First-principles data

| crystal | symmetry | case | functional | remark | lattice constant a [Å] | lattice constant c [Å] | mean distance from the doped site to its 6 nearest neighbours [Å] | change in volume per atom [%] |
|---|---|---|---|---|---|---|---|---|
| TiPo | P63/mmc | Sn substituting for Po, 1 in 18 | r²SCAN | doubtful: the cells may differ in a second way, such as a distortion that only some of them made, so their differences needn't come from the stated change | 3.923 | 7.273 | 2.719 | 2.784 |